Calculated properties

Within r2SCAN meta-GGA, Zr3RuSi3 in C2/m is found to have a mean Ru-site bond distance (CN = 4) of 2.382 Å.